DFT results

A vacancy of Hf in HfO2 (Pca21) (net spin 0 μB at charge -2 and 1 μB at charge -3, in a metastable form at charge -2) was studied in DD-r2SCAN (remark: one charge is never the lowest (negative U)), where its configuration-coordinate difference ΔQ between the q = -2 and q = -3 equilibrium geometries equals 7.52 amu^½ Å and its largest shift in atomic position between the relaxed -2 and -3 charge states equals 0.81 angstrom.